Formula & Symmetry & System & Functional & Remark & Result \\
\hline
Sr2AuGe3 & Fmmm & neutral Ge vacancy (site 2 of 2), 24-atom cell & rMS-RPBEl & - & N(E) within ~0.4 eV of E_F 0.330 states/eV per atom \\
Ta4Mo3Ir & Pmmm & neutral Ta vacancy (next to 8 Mo), 32-atom cell & r²SCAN+SOC & - & N(E) within ~0.4 eV of E_F 0.624 states/eV per atom \\
Cr3Mn3RuV & Pmmm, orthorhombic & - & OFR2 & doubtful & N(E) within ~0.4 eV of E_F 0.657 states/eV per atom; electron spin polarization in an energy window around E_F 63.91 %; largest local magnetic moment (spin contribution) 2.877 Bohr magnetons \\
S5Sc5Si & C2/m, monoclinic & Sc-site Hf (site 1 of 3), 1 in 20 & HISS & - & N(E) within ~0.4 eV of E_F 0.188 states/eV per atom \\
Re3S4TaTe4 & R3m, rhombohedral & - & AM05 & - & N(E) within ~0.4 eV of E_F 0.419 states/eV per atom \\
AsGeV6 & Pm-3, cubic & - & LDA & - & N(E) within ~0.4 eV of E_F 1.146 states/eV per atom \\
Hf2InZn3 & Fmmm, orthorhombic & neutral Hf vacancy defect (next to 2 Hf, 4 In and 8 Zn), 36-atom cell & PBEsol & - & N(E) within ~0.4 eV of E_F 0.519 states/eV per atom \\
Hf3S2TaTe6 & P2/m, monoclinic & - & rVV10 & - & N(E) within ~0.4 eV of E_F 0.418 states/eV per atom; modulus of rigidity (Hill average) 19.84 GPa; polycrystalline Young's modulus (Hill) 48.70 GPa; highest phonon frequency at q = 0 for the cell used in the calculation 279.2 cm⁻¹; ν_H 0.227 \\
N8Ti5Zr3 & R-3m, rhombohedral & N-site O (site 1 of 4), 12.5% O & PBEsol & - & N(E) within ~0.4 eV of E_F 0.402 states/eV per atom \\
Mo4Nb3W & P4/mmm, tetragonal & neutral Mo vacancy defect (14-fold site), 32-atom cell & r²SCAN+SOC & - & N(E) within ~0.4 eV of E_F 0.673 states/eV per atom \\
full-Heusler Co2FeSi & - & Fe-site Cu, 1 in 8 & PBEsol & - & N(E) within ~0.4 eV of E_F 0.903 states/eV per atom; electron spin polarization in an energy window around E_F -56.33 %; total magnetization of the cell 38.75 Bohr magnetons; largest local magnetic moment (spin contribution) 2.810 Bohr magnetons \\
BGe2Mn6 & P-62m, hexagonal & - & r2SCAN & - & N(E) within ~0.4 eV of E_F 0.479 states/eV per atom; electron spin polarization in an energy window around E_F -34.36 %; largest local magnetic moment (spin contribution) 3.402 Bohr magnetons \\
AgIr3Sc4 & R-3m, rhombohedral & neutral Ir on the Ag site, 32-atom cell & HSE06 & - & N(E) within ~0.4 eV of E_F 0.362 states/eV per atom \\
LaMg2Si2 & I4/mmm, tetragonal & Si-site As, 10% As & HSE03 & - & N(E) within ~0.4 eV of E_F 0.357 states/eV per atom \\
TaIr & Pmma & Mo substituting for Ta (site 2 of 2), 1 in 12 & HSE06 & - & N(E) within ~0.4 eV of E_F 0.548 states/eV per atom \\
Se5TeZr3 & Cm, monoclinic & - & LDA & - & N(E) within ~0.4 eV of E_F 0.203 states/eV per atom \\
Hf3Rh4In & R-3m & neutral Hf-on-Rh antisite (8-fold site), 32-atom cell & HSE12 & - & N(E) within ~0.4 eV of E_F 0.458 states/eV per atom \\
Ag4BaMg6 & P-6m2, hexagonal & neutral Mg vacancy defect (11-fold site), 33-atom cell & PBEsol & - & N(E) within ~0.4 eV of E_F 0.528 states/eV per atom \\
Co3Ni & P-6m2, hexagonal & - & r2SCAN & - & N(E) within ~0.4 eV of E_F 0.776 states/eV per atom; electron spin polarization in an energy window around E_F -70.97 %; largest local magnetic moment (spin contribution) 1.858 Bohr magnetons \\
Al3LaPd2 & P6/mmm, hexagonal & Al-site In, 5.56% In & BLYP & - & N(E) within ~0.4 eV of E_F 0.475 states/eV per atom \\
rock-salt TiN & Fm-3m & Gd substituting for Ti, 1 in 16 & HSE06 & - & N(E) within ~0.4 eV of E_F 0.274 states/eV per atom; electron spin polarization in an energy window around E_F 1.80 %; total magnetization of the cell 6.835 Bohr magnetons; largest local magnetic moment (spin contribution) 6.809 Bohr magnetons \\
Co8HfMg3 & P3m1, trigonal & neutral Hf on the Co site (site 4 of 4), 36-atom cell & r²SCAN+rVV10 & - & N(E) within ~0.4 eV of E_F 0.772 states/eV per atom; electron spin polarization in an energy window around E_F -48.74 %; total magnetization of the cell 33.34 Bohr magnetons; largest local magnetic moment (spin contribution) 1.844 Bohr magnetons \\
Ag6Cu & Immm, orthorhombic & - & HSE06 & - & N(E) within ~0.4 eV of E_F 0.224 states/eV per atom \\
Mg3TiZn8 & P3m1 & - & PBEsol & - & N(E) within ~0.4 eV of E_F 0.523 states/eV per atom \\
Ni2Ti13 & P-1, triclinic & - & MS-B86bl & - & N(E) within ~0.4 eV of E_F 1.220 states/eV per atom \\
Si2Ti & P3_212, trigonal & Si-site Ni, 1 in 18 & HSE03 & - & N(E) within ~0.4 eV of E_F 0.432 states/eV per atom \\
CrMnPd6 & P4/mmm & Co substituting for Cr, 1 in 4 & PBEsol & - & N(E) within ~0.4 eV of E_F 1.181 states/eV per atom; electron spin polarization in an energy window around E_F 20.62 %; total magnetization of the cell 28.64 Bohr magnetons; largest local magnetic moment (spin contribution) 3.929 Bohr magnetons \\
SSe7Sn3Ta & P3m1, trigonal & - & LDA & - & N(E) within ~0.4 eV of E_F 0.212 states/eV per atom \\
AlIr2SrTa & I-4m2, tetragonal & - & HSE06 & - & N(E) within ~0.4 eV of E_F 0.537 states/eV per atom \\
La2Rh4ZnGe3 & P-4m2 & - & PBEsol & - & N(E) within ~0.4 eV of E_F 0.608 states/eV per atom \\
CGeSi2 & Cm, monoclinic & - & GFN1-xTB (tight binding) & - & N(E) within ~0.4 eV of E_F 0.121 states/eV per atom \\
GeSn2Zr6 & P-62m, hexagonal & - & PBEsol & - & N(E) within ~0.4 eV of E_F 0.658 states/eV per atom \\